- ZnCu4S4Te [I-4]: rSCAN (remark: doubtful: it includes the strain energy of another functional's geometry) formation energy per atom -0.4 eV/atom
- orthorhombic AuCa [Cmcm, no. 63]: DFT (r2SCAN) cell volume per atom 28 Å³ per atom
- rhombohedral Ti2CAs [R3m, no. 160]: DFT (r2SCAN) room-temperature resistivity 35 μΩ cm
- tetragonal RbMgH2F [P4/mmm, no. 123], uniaxial strain ∥ [110]: +1.5%: DFT-PBEsol cell volume per atom 14 Å³ per atom